DFT results

Q: What does r2SCAN+SOC give for YRhGe (space group Pnma) (remark: doubtful: it includes the strain energy of another functional's geometry)?
A: The ΔHf is -1.1 eV/atom.

Task: estimate the PBEsol result for Ba₃Ga₄Si₂ (space group C2/m).
Answer: ΔHf -0.5 eV/atom

Q: What does rVV10 give for Nb₂NiSi₂ (space group Immm)?
A: The ΔHf is -0.6 eV/atom.

Task: estimate the HSE06 result for Sc₅O₂ (space group C2/c).
Answer: ΔHf -1.7 eV/atom

Task: estimate the r2SCAN result for Zn₃TeS₂ (space group Cmc2₁).
Answer: ΔHf -0.8 eV/atom

Q: What does PET-OMAD-S (machine-learned potential) give for Rb₂KCu₃AsP (space group R3m)?
A: The ΔHf is -0.2 eV/atom.

Q: What does PBEsol give for Sc2NiGa (space group P4/mmm)?
A: The ΔHf is -0.6 eV/atom.

Task: estimate the PBEsol result for TiW₄Si₁₀ (space group I4/mmm).
Answer: ΔHf -0.5 eV/atom

Q: What does r2SCAN+SOC give for TiMo2 (space group I4/mmm)?
A: The ΔHf is -0.2 eV/atom.

Task: estimate the optB88-vdW result for TiTaB₃ (space group Cmcm) (remark: doubtful: it includes the strain energy of another functional's geometry).
Answer: ΔHf -1.0 eV/atom

Q: What does r2SCAN+D3(BJ) give for Sn₃Se₂S₄ (space group P1̄)?
A: The ΔHf is -0.5 eV/atom.

Task: estimate the PET-OMAD-S+D3(BJ) (machine-learned potential) result for ordered Mg₀.₅Hg₀.₅Te (space group Pmn2₁).
Answer: ΔHf -0.4 eV/atom

Task: estimate the PBEsol result for ZrPtGe (space group Pnma).
Answer: ΔHf -1.1 eV/atom

Q: What does HSE06 give for TaNb₄V₂N₇ (space group P6̄m2)?
A: The ΔHf is -1.2 eV/atom.

Task: estimate the SevenNet-l3i5 (machine-learned potential) result for IrP₂ (space group P2₁/c).
Answer: ΔHf -0.7 eV/atom

Task: estimate the PET-OMat-S (machine-learned potential) result for BaCu₂AgIn (space group I4mm).
Answer: ΔHf -0.1 eV/atom

Q: What does r2SCAN give for In₈P₇N (space group P3m1)?
A: The ΔHf is -0.3 eV/atom.

Task: estimate the rMS-RPBEl result for Ag₃AuGeSb₃ (space group P4/mmm) (remark: doubtful: it includes the strain energy of another functional's geometry).
Answer: ΔHf 0.1 eV/atom

Q: What does r2SCAN+D3(BJ)-ATM give for La₆CN₂O₃ (space group C2/m)?
A: The ΔHf is -2.2 eV/atom.

Q: What does HSE06 give for Cr8N (space group P42/mnm) (remark: doubtful: it includes the strain energy of another functional's geometry)?
A: The ΔHf is 0.9 eV/atom.

Q: What does HSE06 give for Zr3TiPd12 (space group P-3m1)?
A: The ΔHf is -0.9 eV/atom.

Q: What does PET-OMat-S (machine-learned potential) give for ordered PdIn₀.₅Al₀.₅ (space group P4/mmm)?
A: The ΔHf is -0.7 eV/atom.

Q: What does PBEsol give for CaPdSn₂ (space group Cmcm)?
A: The ΔHf is -0.7 eV/atom.

Q: What does PBEsol+D3(BJ) give for ordered K₁.₂₅Li₀.₇₅O (space group P4̄3m) (remark: doubtful: it includes the strain energy of another functional's geometry)?
A: The ΔHf is -1.2 eV/atom.